Simulation summary

Calculations on the reaction C3H8(g) → CH(CH3)2* + H* (dissociative adsorption; CH(CH3)2 goes to the Ga atom and H to the N atom) at two bonded surface atoms (bare Ga and bare N) on clean GaN(11-20) (1.14 nm² cell) with r2SCAN+rVV10 yield a final-state C–Ga bond length (new bond) of 1.99 Å and a final-state H–N bond length (new bond) of 1.02 Å.